Simulation summary

Within transition-state theory on HSE06-D3(BJ)//r2SCAN+rVV10 with a CCSD(T) cluster correction, the etch step H2O2(g) → H2O (near the surface, with no covalent bond to it) + O (on its neighbour Si and the site's own Si), with the surface's Si-Si (the named bond) parted (the first reaction of H2O2 near the Si-Si back bond of (*Si)2SiF2; once the site has reacted with 1 HF) on Si(111) with a full layer of H, one on each top Si atom (1.15 nm^2 surface supercell) (remark: r2SCAN+rVV10 missed its lab check on barriers; another bond may react more easily) is found to have a log10 of the rate of passing over the activation barrier in s⁻¹ per available site, gas reactant at 1 Torr, 25 °C of -6.4, a log10 of the rate of passing over the activation barrier in s⁻¹ per available site, gas reactant at 1 Torr, 250 °C of -3.0, a log10 of the rate of passing over the activation barrier in s⁻¹ per available site, gas reactant at 1 Torr, 600 °C of -1.0, a log10 of the surface reaction rate constant in s⁻¹ at 25 °C, from the adsorbed state of -0.3, a log10 of the surface reaction rate constant in s⁻¹ at 250 °C, from the adsorbed state of 4.7 and a log10 of the surface reaction rate constant in s⁻¹ at 600 °C, from the adsorbed state of 7.5.
The etch step (*O)2Si(OH)2 + HF(g) → (*O)SiF(OH)2 + *OH (HF breaking the Si-O back bond; once the site has reacted with 1 H2O) on a-SiO<sub>2</sub> with 4.1 surface OH sites per nm² (reacting Si initially has O nearest neighbors at 1.61, 1.63, 1.63 and 1.63 Å and loses its bond to the one at 1.63 Å, 1.45 nm² cell) was studied in transition-state theory on HSE06-D3(BJ)//r2SCAN+rVV10 with a CCSD(T) cluster correction (remark: r2SCAN+rVV10 missed its lab check on barriers; one patch of a glass that a learned potential made; one site of one small amorphous model; the surface is metastable, as it has a lower form), where its log₁₀[r(1 Torr, 25 °C)/s⁻¹] for reaction from the gas phase (r per free site) equals -13.6, its log₁₀[r(1 Torr, 250 °C)/s⁻¹] for reaction from the gas phase (r per free site) equals -6.9, its log₁₀[r(1 Torr, 600 °C)/s⁻¹] for reaction from the gas phase (r per free site) equals -3.3, its log10 k (k in s⁻¹, reaction from the adsorbed state, 25 °C) equals -12.3, its log10 k (k in s⁻¹, reaction from the adsorbed state, 250 °C) equals -1.9 and its log10 k (k in s⁻¹, reaction from the adsorbed state, 600 °C) equals 3.5.